DFT results

formula; symmetry; case; method; remark; result
elementary step H2* → 2H* on Ir(111) in the presence of 7.8 NH* per nm²; -; periodic surface cell of 1.03 square nanometres; harmonic transition-state theory on r2SCAN+rVV10//rev-vdW-DF2; "the same calculation in rev-vdW-DF2 missed its lab check on clean surfaces' barriers; the layer rearranges into a lower form than its reference; the layer has a lower arrangement that the search missed; the barrier may be too high, as the path starts above the reactants' lowest state; counts from the reactant's rearranged layer; the top may be too high, as its layer is in a higher form than the reactant's; the saddle is mainly another motion than the bond's breaking"; "log10(k_f/s⁻¹) at 200 °C 6.1; log10(k_f/s⁻¹) at 300 °C 7.2; log10(k_f/s⁻¹) at 400 °C 8.0"
quartz (silica); P3221; Sn_{Si}-Na_{i} pair, charge 0, spin 1/2, about C1 symmetry, nucleus: Si with 4 O at 1.60 to 1.63 Å, 3.11 Å from the atom with the most spin; DD-PBE0 on HSE06 geometries; the isotropic part lacks core polarization; "Si-29 contact hyperfine constant 9.22 MHz; anisotropic ²⁹Si hyperfine constant b (A∥ = a + 2b) -0.47 MHz"